Calculated properties

Formula	System	Functional	Remark	Bond-projected interatomic force constant in Cartesian coordinates [eV/Å²]
α-cristobalite SiO2(101) slab bearing 4.9 single silanols (≡Si-OH) per square nanometer of surface	band of the O-H stretch of hydrogen-bonded OH2 bonded to Y (one mode per cell) at the reacting site before the step Y-O-H* + HfCl4 → Y-O-HfCl3* + HCl (earlier: YCp3 binds at O-H and loses Cp as CpH, then H2O replaces the grafted group's Cp with OH, releasing CpH (twice)), in-plane cell area of 1.6 nm²	r2SCAN+rVV10	one OH had gained or lost an atom beforehand, which the equation doesn't show; noisy force constants	36.8